DFT results

compound & symmetry & case & method & remark & result \\
\hline
tetragonal SnGa6 & No. 125 & (101)-oriented surface, 4.7 Å film & r2SCAN & doubtful & density of states within about 0.2 eV of the Fermi energy 0.297 states/eV per atom \\
cubic NiCdRb2F6 & No. 225 & substitutional Cu impurity at the Ni site, 1 in 4 & r2SCAN & not the ground state & total spin magnetic moment of the cell 7 Bohr magnetons; highest spin magnetic moment among all atomic sites 1.754 Bohr magnetons \\
orthorhombic AgPd3La4 & No. 25 & substitutional Co impurity at the Pd site (site 1 of 3), 1 in 12 & HSE06 & - & density of states within about 0.4 eV of the Fermi energy 0.678 states/eV per atom \\
BaTiSe3 & P3m1 & As substituting for Se (9-fold site), 16.7% As & LAK & doubtful: the moment doesn't fit the electron count, so bands are partly filled on this k-mesh & total spin magnetic moment of the cell 0.604 Bohr magnetons; highest spin magnetic moment among all atomic sites 0.119 Bohr magnetons \\
HfTa2Te6 & C2/m & - & optPBE-vdW & - & ΔEf -0.47 eV atom⁻¹ \\
triclinic PtCuF6 & No. 2 & - & r2SCAN+rVV10 & - & highest spin magnetic moment among all atomic sites 0.782 Bohr magnetons \\
monoclinic Pd6Pt2Nb & No. 12 & (001)-oriented surface, 11.8 Å film & SCAN+rVV10 & - & computed energy gap 0.00 eV \\
orthorhombic Au4Mg4Ba3 & No. 71 & - & r2SCAN & - & computed energy gap 0.00 eV \\
monoclinic BiYAl2O6 & No. 8 & - & PBEsol & - & electron effective mass 0.51 m_e \\
trigonal Co3RhRu2 & No. 156 & (11-20)-oriented surface, 5.2 Å film & r2SCAN & doubtful & vacuum work function 4.52 eV \\
Rh4GaAl3 & P4/mmm & Au substituting for Rh, 1 in 16 & vdW-DF-C09 & - & density of states within about 0.4 eV of the Fermi energy 0.452 states/eV per atom \\
monoclinic Al3In2BAs6 & No. 8 & neutral vacancy on the In sublattice (site 2 of 2), 36-atom cell, from the pure elements & PBEsol & - & ΔEf 2.48 eV \\